Computed values

Heusler MnCo2Si, In-on-Mn substitution (InMn), sublattice concentration 1/8; PET-OMat-S (machine-learned potential); substitution energy: 2.03 eV
NaLiBa2H6 [P4/mmm], Ca-on-Na substitution (CaNa), sublattice concentration 1/4; HSE (remark: doubtful: it includes the strain energy of another functional's geometry); substitution energy: 0.35 eV
γ-molybdenum monocarbide [P-6m2], Ni-on-Mo substitution (NiMo), sublattice concentration 1/18; r2SCAN+rVV10; substitution energy: 3.29 eV
LaPd4Se2 [P42/mnm], S substituting for Se, 1 in 8; PET-MAD-S 1.6 (machine-learned potential); substitution energy: -0.06 eV
V5S8 [C2/m], Ta substituting for V (site 2 of 3), 1 in 10; SevenNet-0 (machine-learned potential); substitution energy: -0.47 eV
Ga8Se3S5 [P1], Cl-on-Se substitution (ClSe) (site 1 of 3), sublattice concentration 1/6; HSE06+D3(BJ); substitution energy: 0.90 eV
Ba2GeP2 [P21/c], Al-on-Ge substitution (AlGe), sublattice concentration 1/8; SevenNet-0 (machine-learned potential); substitution energy: -0.35 eV
Ti3Nb2C2N3 [I4/mmm], B substituting for N (next to 2 Nb and 4 Ti), 1 in 15; r²SCAN; substitution energy: 1.68 eV